We ran PBEsol on the band of the bend of CH bonded to two C and Hf (the 6th highest in wavenumber of 6 such; 3 modes per cell) at the reacting site after the step O-H* + HfCp(NMe2)3 → O-Hf(C5H5)(NMe2)2* + HNMe2 on SiO2(101) (α-cristobalite, 4.9 single silanols/nm²) (in-plane cell area of 1.6 nm²) (remark: such values missed their lab check in r2SCAN+rVV10; the product may have lower forms) and found that its intensity-weighted band center in the harmonic approximation is 792 cm-1.

When the O–As complex (O_i–As_Si) in diamond cubic silicon (charge +1, Cs symmetry, local vibrational mode: the 2nd highest of 2, mostly of atoms other than the defect's O) is calculated with RPBE at r2SCAN's lattice, the vibrational wavenumber in the harmonic approximation using a cell with 64 sites and a single k point is 616 cm-1.